Simulation summary

Within r²SCAN, As1 B2 P1 in #115 (at a temperature of 300 K) is found to have a single-grain lattice thermal conductivity κ_l (a axis, 100 nm grain) of 81 W m-1 K-1, a lattice contribution to the thermal conductivity along b within one grain of size 100 nm of 81 W m-1 K-1 and a κ_L ∥ c (within one 100 nm grain) of 47 W m-1 K-1. Within r2SCAN and r2SCAN+rVV10, Ga1 P1 S2 Se2 in #1 (remark: signs depend on the cell's orientation) is found to have a Pockels coefficient r32 of 0.74 pm/V, a Pockels coefficient r21 of 0.56 pm/V, a Pockels coefficient r43 of 0.39 pm/V, a Pockels coefficient r33 of 0.32 pm/V, a Pockels coefficient r22 of -0.20 pm/V and a Pockels coefficient r62 of -0.14 pm/V. K1 P2 S7 V1 in #5 (at a temperature of 300 K) was studied in r²SCAN, where its median mean free path (MFP) of heat-conducting phonons equals 1.5 nm, its κ-weighted median phonon speed equals 1.5 km s⁻¹ and its median relaxation time of heat-carrying phonons equals 1.0 ps. Ge1 O4 Sr2 in #14 was studied in r²SCAN, where its rms displacement of O along one axis at 0 K equals 6.3 pm, its rms displacement of O along one axis at 300 K equals 10.4 pm, its rms displacement of Ge along one axis at 0 K equals 3.6 pm, its rms displacement of Ge along one axis at 300 K equals 7.2 pm, its rms displacement of Sr along one axis at 0 K equals 4.1 pm and its rms displacement of Sr along one axis at 300 K equals 8.9 pm.